First-principles data

Crystal & Case & Functional & Δz of SiF at 125.2 fs [angstrom] & Δz of SiF at 159.79 fs [angstrom] & Δz of SiF at 199.02 fs [angstrom] \\
\hline
Si(100)-(2×1) surface with all dimers doubly occupied by F (one per dimer atom) & recoil ejection of SiF from the surface, kick 25° from the outward normal at a random open azimuth to the group SiF as a whole, which has 3 Si-Si bonds to the surface and whose Si lies 1.51 Å below the highest atom, 1.18 nm² cell at 0 K, one trajectory after a recoil of 8.762 eV & r2SCAN molecular dynamics & 3.52 & 4.03 & 4.54 \\